DFT results

Task: estimate the DFT (r2SCAN) result for a N_i center in antiferroelectric PbZrO3.
Answer: distance between N and its nearest neighbor O in the +5 charge state 1.35 Å, distance between N and its nearest neighbor O in the +3 charge state 1.29 Å, distance between N and its nearest neighbor O in the 0 charge state 1.38 Å and distance between N and its nearest neighbor O in the -1 charge state 1.48 Å